Simulation summary

Task: estimate the HSEsol result for ZnMg₅S₂Te₄ [P3m1, #156] (remark: without LO-TO splitting).
Answer: highest zone-center phonon frequency 379 cm-1

Q: What does PBEsol+D3(BJ) give for AsTe₂ [C2/m, #12]?
A: The density of states within about 0.2 eV of the Fermi level is 0.379 states/eV per atom.

Q: What does PET-MAD-S 1.6 (machine-learned potential) give for InSc₄B₂S [P-6m2, #187] (remark: without LO-TO splitting)?
A: The highest zone-center phonon frequency is 518 cm-1.

Task: estimate the DFT (LDA) result for Zn₂AgAu₂Sr [C2/m, #12].
Answer: calculated band gap 0.00 eV

Task: estimate the DFT-PBEsol result for greenockite (cadmium sulfide) (+2% axial strain along [11-20] at fixed cross-section).
Answer: calculated smallest direct gap 1.026 eV
Measurements on unstrained CdS (wurtzite, P63mc) find a band gap of 2.5 eV.

Task: estimate the DFT-PBEsol result for Pd₂Ti₂GeSi [R3m, #160] ((0001)-plane biaxial strain: +2.4%, cell clamped out of plane).
Answer: energy relative to the unstrained cell 20.43 meV/atom and mean in-plane stress, positive in tension 7.745 GPa

Task: estimate the WC result for Na3TaSe4 [I-42m].
Answer: mean electron effective mass 0.99 m_e

Q: What does DFT-HSE06 give for YInO3 [Pnma] (+3% biaxial strain in the (001) plane)?
A: The calculated smallest direct gap is 4.040 eV, the energy relative to the unstrained cell is 18.77 meV/atom and the mean in-plane stress, positive in tension is 7.484 GPa.